DFT results

Crystal  Symmetry  System  Theory  Remark  Result
TaS2  R-3m, #166  -  DFT (LDA)  -  D(E) averaged from about 0.2 eV below to about 0.2 eV above E_F 0.486 states/eV per atom; mean Fermi speed 5.332 10⁵ m/s
Sc2GaAl3N6  C2/m  -  DFT-PBE  doubtful  average electron effective mass 0.49 mₑ
ZnAl2  P-3m1  In substituting for Al (next to 12 Al), 1 in 16  DFT (LDA)  -  D(E) averaged from about 0.4 eV below to about 0.4 eV above E_F 0.381 states/eV per atom
IrO2  Pa-3, #205  (110) surface plane, t_film = 3.4 Å  DFT-r2SCAN  -  average nearest-neighbor distance ⟨d_NN⟩ 1.893 Å; film thickness t from the outermost nuclear positions 3.135 Å; shortest interatomic distance 1.881 Å